Simulation summary

Task: estimate the r2SCAN result for Ag2SrGeS4 in I222.
Answer: C11 109 GPa, C12 45.8 GPa, C13 37.9 GPa, C22 57.4 GPa, C23 32.2 GPa and C33 58.2 GPa

Task: estimate the r2SCAN result for Ta3HfLaO11 in C2.
Answer: C44 85.7 GPa, C55 86.4 GPa, C66 45.6 GPa, C15 -2.0 GPa, C25 1.2 GPa and C35 -0.7 GPa

Q: What does r2SCAN+U give for Li2AlCrO4 in P2/m?
A: The C46 is -18.9 GPa.

Q: What does r2SCAN give for Pt2Pd3Ni4 in C2/m?
A: The C46 is -14.1 GPa.

Q: What does r2SCAN give for Sc8Cu2In in C2/m?
A: The C46 is -4.6 GPa.

Task: estimate the r2SCAN result for Zn2AgMgBa in Imm2.
Answer: C44 21.1 GPa, C55 20.8 GPa and C66 10.7 GPa

Q: What does r2SCAN+rVV10 give for Mn2BaSb2 in I4/mmm?
A: The C11 is 86.4 GPa, the C12 is 16.0 GPa, the C13 is 29.8 GPa, the C33 is 58.9 GPa, the C44 is 20.3 GPa and the C66 is 23.1 GPa.

Q: What does r2SCAN give for Al4Pd4La3 in Immm?
A: The C11 is 160 GPa, the C12 is 86.1 GPa, the C13 is 66.9 GPa, the C22 is 127 GPa, the C23 is 58.6 GPa and the C33 is 139 GPa.

Q: What does r2SCAN give for Ti2VPt in P42/mmc?
A: The C11 is 295 GPa, the C12 is 93.3 GPa, the C13 is 93.5 GPa, the C33 is 314 GPa, the C44 is 75.2 GPa and the C66 is 75.7 GPa.

Q: What does r2SCAN give for TiNa2OS2 in P2_1/c?
A: The C44 is 18.6 GPa, the C55 is 20.0 GPa, the C66 is 14.3 GPa, the C15 is -2.2 GPa, the C25 is -2.2 GPa and the C35 is -10.1 GPa.

Task: estimate the r2SCAN result for ZnIrCoTa in F-43m.
Answer: C11 290 GPa, C12 200 GPa and C44 127 GPa

Task: estimate the r2SCAN result for InNi6V in P4/mmm.
Answer: C11 294 GPa, C12 159 GPa, C13 159 GPa, C33 284 GPa, C44 121 GPa and C66 136 GPa

Task: estimate the r2SCAN+rVV10 result for ordered SnTe0.75S0.25 in R-3m.
Answer: C11 89.0 GPa, C12 24.8 GPa, C13 36.7 GPa, C33 71.4 GPa, C44 50.2 GPa and C14 -21.1 GPa

Q: What does r2SCAN give for GaInPdSr in R3m?
A: The C11 is 107 GPa, the C12 is 52.2 GPa, the C13 is 36.3 GPa, the C33 is 63.4 GPa, the C44 is 26.7 GPa and the C14 is -2.4 GPa.

Task: estimate the r2SCAN result for In2Sr3GeSi in Imm2.
Answer: C11 103 GPa, C12 16.6 GPa, C13 21.3 GPa, C22 66.5 GPa, C23 21.5 GPa and C33 92.0 GPa

Task: estimate the r2SCAN result for CuGeO3 in R-3.
Answer: C15 3.0 GPa

Task: estimate the r2SCAN result for GaPd3Sr2Si4 in P-4m2.
Answer: C11 161 GPa, C12 51.1 GPa, C13 77.1 GPa, C33 151 GPa, C44 51.1 GPa and C66 29.3 GPa

Q: What does r2SCAN+U give for SrV(BO3)2 in P-1?
A: The C45 is -2.0 GPa, the C46 is -18.3 GPa and the C56 is -21.0 GPa.

Q: What does r2SCAN give for AgRu2Sc8 in Imm2?
A: The C44 is 14.9 GPa, the C55 is 22.9 GPa and the C66 is 34.4 GPa.

Q: What does r2SCAN+rVV10 give for CuO2F2 in C2/m?
A: The C11 is 38.2 GPa, the C12 is 19.0 GPa, the C13 is 17.0 GPa, the C22 is 126 GPa, the C23 is 8.9 GPa and the C33 is 17.7 GPa.

Task: estimate the r2SCAN result for Sc2HfTiP4 in P2/m.
Answer: C11 223 GPa, C12 60.2 GPa, C13 82.2 GPa, C22 224 GPa, C23 82.4 GPa and C33 203 GPa

Task: estimate the r2SCAN result for Sn5Al4Li9 in P-3m1 (remark: elastically unstable).
Answer: C11 68.4 GPa, C12 27.3 GPa, C13 16.4 GPa, C33 59.0 GPa, C44 -2.0 GPa and C14 -10.6 GPa

Task: estimate the r2SCAN result for CoZr3Si3 in C2/m.
Answer: C11 306 GPa, C12 109 GPa, C13 71.2 GPa, C22 249 GPa, C23 99.8 GPa and C33 294 GPa

Q: What does r2SCAN+U give for FeCaO2Cl in C2/m?
A: The C11 is 137 GPa, the C12 is 69.9 GPa, the C13 is 44.0 GPa, the C22 is 133 GPa, the C23 is 51.9 GPa and the C33 is 86.0 GPa.